{"formula": "dissociation of adsorbed Ir(acac)(CO)₂ into Ir(CO)₂* and acac* on iridium(211) bearing a CO precoverage of 7.7 nm⁻²", "case": "1.82 nm² cell, acac: acetylacetonate", "xc": "rev-vdW-DF2", "remark": "this method missed its lab check on clean surfaces' barriers", "transition-state energy referenced to the vapour-phase reactant [eV]": -1.78, "E_TS(covered) − E_TS(clean), both relative to the gas phase [eV]": 2.52}
{"formula": "OH-terminated m-HfO₂(1̄11) (terminal OH: 2.3 nm⁻², bridging OH: 2.3 nm⁻²)", "case": "surface Hf atom (bonded to 6 O and H; 1.6 Å below the adsorbate-free surface's top heavy atom) beside the adsorbed product of the step O-SiH2(NEt2)* + H2O → O-SiH2(OH)* + HNEt2 (earlier: SiH2(NEt2)2 binds at O-H and loses NEt2 as HNEt2), θ = 0.76 nm⁻²", "xc": "r2SCAN on r2SCAN+rVV10 geometries", "remark": "the product may have lower forms", "ground-state q_Bader(Hf) [e]": 2.61, "Bader charge on Hf in the core-hole state, including the charge of the hole [e]": 2.73}